Calculated properties

SiSnGe2O8 in Cmmm | DFT (PBEsol) | volume per atom 9.7 Å³/atom